Computed values

α-quartz O2Si, complex formed by a N dopant on an O site and a Hf dopant on a Si site (N_{O}–Hf_{Si}), charge +2, spin 1/2, about C1 symmetry, nucleus: O with 1 Si at 1.63 Å and 1 Hf at 1.91 Å, 2.74 Å from the atom with the most spin
functional: DD-PBE0 on HSE06 geometries
isotropic ¹⁷O hyperfine coupling a: -5.99 MHz
axial ¹⁷O hyperfine coupling b (A∥ = a + 2b): -2.79 MHz
quadrupole coupling eQVzz/h of ¹⁷O: -3.22 MHz
net spin on the atom (in its Voronoi cell): 0.017 electrons

corundum (Al2O3), complex formed by a Ge dopant on an Al site and a Ge dopant on an Al site (Ge_{Al}–Ge_{Al}), charge -1, spin 1/2, about C1 symmetry, nucleus: O with 3 Al at 1.85 to 1.98 Å and 1 Ge at 2.14 Å, 2.14 Å from the atom with the most spin
functional: r2SCAN on HSE06 geometries
remark: this charge is never the stable one; in a test radical the isotropic part was over 25% off the all-electron value
isotropic ¹⁷O hyperfine coupling a: -43.0 MHz
axial ¹⁷O hyperfine coupling b (A∥ = a + 2b): -8.08 MHz

rutile (O2Ti), Tc dopant on a Ti site (Tc_{Ti}), charge -1, spin 1, about D2h symmetry, nucleus: O with 2 Ti at 1.94 to 1.95 Å and 1 Tc at 2.00 Å, 2.0 Å from the atom with the most spin, mean of 2 alike
functional: r2SCAN on HSE06 geometries
remark: in a test radical the isotropic part was over 25% off the all-electron value
isotropic ¹⁷O hyperfine coupling a: -1.11 MHz
axial ¹⁷O hyperfine coupling b (A∥ = a + 2b): 1.69 MHz

HfZrO4 (Pc), Al on Hf's site next to interstitial H, polar orthorhombic phase, Hf and Zr in alternate (001) planes, charge +1, spin 1/2, about C1 symmetry, nucleus: O with 2 Hf at 2.06 to 2.13 Å and 1 Zr at 2.19 Å, 2.59 Å from the atom with the most spin
functional: PBEsol on HSE06 geometries
remark: a lower, rearranged state exists
isotropic ¹⁷O hyperfine coupling a: -9.25 MHz
axial ¹⁷O hyperfine coupling b (A∥ = a + 2b): -22.3 MHz
quadrupole coupling eQVzz/h of ¹⁷O: 1.08 MHz
net spin on the atom (in its Voronoi cell): 0.143 electrons

o-HfO2 (#29), complex formed by H in an interstitial position and a N dopant on an O site (H_{i}–N_{O}), charge +1, spin 1/2, on the O site with 3 Hf at a mean 2.10 Å, about C1 symmetry, nucleus: O with 3 Hf at 2.08 to 2.18 Å, 1 H at 2.31 Å and 1 N at 2.37 Å, 2.37 Å from the atom with the most spin
functional: r2SCAN on HSE06 geometries
remark: this charge is never the stable one; the electron may be partly the host's own; in a test radical the isotropic part was over 25% off the all-electron value
isotropic ¹⁷O hyperfine coupling a: -54.0 MHz
axial ¹⁷O hyperfine coupling b (A∥ = a + 2b): -36.2 MHz

β-Ga2O3 (C2/m), Fe on Ga's site next to Li on Ga's site, charge 0, spin 5/2, on the Ga site with 4 O at a mean 1.84 Å and the Ga site with 6 O at a mean 2.00 Å, about C1 symmetry, nucleus: O with 2 Ga at 1.85 to 1.97 Å and 1 Fe at 1.93 Å, 1.93 Å from the atom with the most spin
functional: HSE
isotropic ¹⁷O hyperfine coupling a: -10.4 MHz
axial ¹⁷O hyperfine coupling b (A∥ = a + 2b): -1.08 MHz
quadrupole coupling eQVzz/h of ¹⁷O: 5.51 MHz
field-gradient asymmetry η: 0.40
net spin on the atom (in its Voronoi cell): 0.075 electrons
net s spin on the atom (in its PAW sphere): 0.006 electrons

c-In2O3, Ir dopant on an In site (Ir_{In}), charge +1, spin 1/2, on the In site with 6 O at a mean 2.18 Å, about Ci symmetry, nucleus: O with 1 Ir at 2.00 Å and 3 In at 2.22 to 2.29 Å, 2.0 Å from the atom with the most spin, mean of 2 alike
functional: HSE
isotropic ¹⁷O hyperfine coupling a: -4.57 MHz
axial ¹⁷O hyperfine coupling b (A∥ = a + 2b): -10.2 MHz
quadrupole coupling eQVzz/h of ¹⁷O: -4.15 MHz
field-gradient asymmetry η: 0.24
net spin on the atom (in its Voronoi cell): 0.060 electrons
net s spin on the atom (in its PAW sphere): 0.001 electrons

monoclinic ZrO2 (P21/c), N on O's site next to Y on Zr's site, charge +1, spin 1/2, on the O site with 3 Zr at a mean 2.09 Å, about C1 symmetry, nucleus: O with 3 Zr at 2.08 to 2.17 Å, 2.63 Å from the atom with the most spin
functional: DD-PBE0 on HSE06 geometries
isotropic ¹⁷O hyperfine coupling a: -4.73 MHz
axial ¹⁷O hyperfine coupling b (A∥ = a + 2b): -4.91 MHz
quadrupole coupling eQVzz/h of ¹⁷O: 0.61 MHz
net spin on the atom (in its Voronoi cell): 0.030 electrons

HfO4Si (#141), Co dopant on a Hf site (Co_{Hf}), charge 0, spin 5/2, about Cs symmetry, nucleus: O with 1 Si at 1.64 Å, 1 Co at 2.12 Å and 1 Hf at 2.22 Å, 2.12 Å from the atom with the most spin
functional: HSE
isotropic ¹⁷O hyperfine coupling a: -14.1 MHz
axial ¹⁷O hyperfine coupling b (A∥ = a + 2b): -1.82 MHz
quadrupole coupling eQVzz/h of ¹⁷O: 3.91 MHz
field-gradient asymmetry η: 0.76
net spin on the atom (in its Voronoi cell): 0.086 electrons
net s spin on the atom (in its PAW sphere): 0.009 electrons

wurtzite OZn, complex formed by an In dopant on a Zn site and a Cu dopant on a Zn site (In_{Zn}–Cu_{Zn}), charge +1, spin 1/2, about C1 symmetry, nucleus: O with 1 Cu at 1.91 Å and 3 Zn at 1.95 to 2.01 Å, 1.91 Å from the atom with the most spin
functional: HSE
isotropic ¹⁷O hyperfine coupling a: -17.6 MHz
axial ¹⁷O hyperfine coupling b (A∥ = a + 2b): -10.8 MHz
net spin on the atom (in its Voronoi cell): 0.058 electrons
net s spin on the atom (in its PAW sphere): 0.002 electrons
net p spin on the atom (in its PAW sphere): 0.049 electrons